Computed values

Within optB86b-vdW on r2SCAN geometries, cadmium diffusion via vacancies in cubic ScAl in Pm-3m (substituting for Al, as a complex with a vacant Al site) (remark: not checked against measurements) is found to have a binding energy of the solute–vacancy pair (positive values mean binding) of 0.01 eV.
Within optB86b-vdW on r2SCAN geometries, bismuth diffusion via vacancies in trigonal Ni2Al3 in P-3m1 (Bi substituting for Ni together with an Ni vacancy as the initial state, whose lowest-energy solute-vacancy complex places Bi on an Al site) (remark: not checked against measurements; the host rearranges differently round the pair and the lone vacancy) is found to have a binding energy of the solute–vacancy pair (positive values mean binding) of 1.99 eV.
Indium diffusion via vacancies in cubic HfN in Fm-3m (substituting for N, as a complex with a vacant N site) was studied in PBEsol on r2SCAN geometries (remark: not checked against measurements), where its binding energy of the solute–vacancy pair (positive values mean binding) equals 0.31 eV.
Within optB86b-vdW on r2SCAN geometries, rhodium diffusion via vacancies in hexagonal NbN in P-6m2 (substituting for Nb, as a complex with a vacant Nb site) (remark: not checked against measurements) is found to have a binding energy of the solute–vacancy pair (positive values mean binding) of 0.87 eV.
Os migration by the vacancy mechanism in ZrC in Fm-3m (on C's site, paired with a vacancy of C) was studied in RPBE on r2SCAN geometries (remark: not checked against measurements), where its binding energy of the solute–vacancy pair (positive values mean binding) equals 0.63 eV.
Within PBEsol on r2SCAN geometries, bismuth diffusion via vacancies in orthorhombic MoN in Pnma (on the Mo site, paired with a V_Mo, axes b < c < a) (remark: not checked against measurements; the perfect host can distort, which makes this less sure; a structure wasn't relaxed in its final electronic state) is found to have a binding energy of the solute–vacancy pair (positive values mean binding) of 1.19 eV.
Within optB86b-vdW on r2SCAN geometries, cadmium diffusion via vacancies in cubic NbC in Fm-3m (substituting for C, as a complex with a vacant C site) (remark: not checked against measurements) is found to have a binding energy of the solute–vacancy pair (positive values mean binding) of 0.00 eV.
Within RPBE on r2SCAN geometries, scandium diffusion via vacancies in cubic NiAl in Pm-3m (substituting for Al, as a complex with a vacant Al site) (remark: not checked against measurements; in the lowest pair an atom of Ni has filled the Al vacancy and left its own site empty) is found to have a binding energy of the solute–vacancy pair (positive values mean binding) of 0.31 eV.
Within optB86b-vdW on r2SCAN geometries, gallium diffusion via vacancies in hexagonal Ti3SiC2 in P6_3/mmc (substituting for Si, as a complex with a vacant Si site) (remark: not checked against measurements) is found to have a binding energy of the solute–vacancy pair (positive values mean binding) of -0.02 eV.
Iron diffusion via vacancies in cubic Ni3Si in Pm-3m (substituting for Ni, as a complex with a vacant Ni site) was studied in r²SCAN (remark: not checked against measurements), where its binding energy of the solute–vacancy pair (positive values mean binding) equals 0.05 eV.
Silicon diffusion via vacancies in hexagonal Ta2AlC in P6_3/mmc (substituting for Al, as a complex with a vacant Al site) was studied in optB86b-vdW on r2SCAN geometries (remark: not checked against measurements), where its binding energy of the solute–vacancy pair (positive values mean binding) equals 0.18 eV.
Y migration by the vacancy mechanism in RuSi in Pm-3m (on Si's site, paired with a vacancy of Si) was studied in PBEsol on r2SCAN geometries (remark: not checked against measurements), where its binding energy of the solute–vacancy pair (positive values mean binding) equals -0.01 eV.